Crystal; Space group; Method; Remark; Formation energy from the elements [eV per atom]; observed
ordered Sn0.75Si0.25O2; #10; PBE; doubtful: it includes the strain energy of another functional's geometry; -1.61; -
PbGa; Pm-3m; optB86b-vdW; -; 0.07; -
CdSiN2; #187; PBE+D3(BJ); -; 0.98; -
BaPb2Ti3O9; #65; revPBE; -; -2.52; -
ordered MgTe0.75S0.25; #8; PBEsol; -; -0.94; -
Co3PtSi4; #146; LDA; doubtful: it includes the strain energy of another functional's geometry; -0.62; -
SnHfSi2O8; #44; PBEsol; -; -2.54; -
Th2Sn; I4/mcm; PET-MAD-S 1.6 (machine-learned potential); -; -0.54; -
Ba3PBi; #194; PBE; -; -0.86; -
GeSn5N8; Pm; PBE; -; 0.31; -
Zr2GeSiO8; #82; LDA; doubtful: it includes the strain energy of another functional's geometry; -3.21; -
AgScF4; #166; LDA; -; -3.06; -
LiCoSbO4; Imma; PBE+U; -; -1.90; -
MgIn3; Pm-3m; PBEsol; -; -0.07; -
PdSe; #186; PBEsol; -; -0.08; -
Ni4Mn3Al; #229; r2SCAN; -; -0.38; -
InAs; #71; PBE+D4; -; -0.07; InAs (F-43m): formation enthalpy -58.6 kJ/mol (298 K)
Cs2LiLaI6; #225; BLYP; -; -1.76; -
ZrTiGe2; P4/mmm; LDA; -; -0.65; -
InI; #63; PET-OMAD-S (machine-learned potential); -; -0.55; formation enthalpy -116 kJ/mol (298 K)
TaNbW2; F-43m; LDA; doubtful: it includes the strain energy of another functional's geometry; -0.07; -
In2GaAs3; #156; r2SCAN; -; -0.39; -
SnSi3O8; R3m; PBEsol; -; -2.41; -
PdAuSn8; #21; WC; doubtful: it includes the strain energy of another functional's geometry; -0.18; -